Al5Ga2P6As (#160) by SevenNet-l3i5 (machine-learned potential) -> minimum optical phonon frequency ω_min at the Γ point (imaginary modes negative) 43.66 1/cm